{"compound": "MgTiCu4", "space_group": "Cmmm", "system": "on the lattice of MgTiAu4", "method": "DFT-r2SCAN", "density of states within about 0.2 eV of the Fermi energy [states/eV per atom]": 0.527}